DFT results

| Crystal | Space group | System | Functional | Remark | Highest-frequency Γ mode without LO–TO splitting [cm^-1] |
|---|---|---|---|---|---|
| LaNiPdAs2 | I-4m2 | +1.5% biaxial strain in the (110) plane | HSE06 | without LO-TO splitting | 225 |
| Cs2Ca2SbBi | #99 | - | HSE06 | without LO-TO splitting | 187 |
| ZnSr2Ba | #99 | - | PBEsol | without LO-TO splitting | 108 |
| In2MgTe4 | #111 | - | r2SCAN | without LO-TO splitting | 258 |
| LaZrAu2Ge2 | P-3m1 | - | HSE06 | without LO-TO splitting | 198 |
| NbCu2 | I4/mmm | on the lattice of NbNi2 | r2SCAN | without LO-TO splitting | 297 |
| Cu2ZnSrAs2 | #164 | - | PBEsol | without LO-TO splitting | 185 |
| Nb3Ti3C4N2 | #99 | - | PET-OMAD-S (machine-learned potential) | without LO-TO splitting | 675 |
| AlGa2B2N5 | #44 | at 6 GPa | rVV10 | without LO-TO splitting | 990 |
| SnMn2CdO6 | #146 | - | MACE-MPA-0 (machine-learned potential) | without LO-TO splitting | 553 |
| Al4SrO7 | #15 | -2% uniaxial strain along [010] | PBEsol | without LO-TO splitting | 949 |
| VClBr3 | #31 | at 4 GPa | rVV10 | without LO-TO splitting | 460 |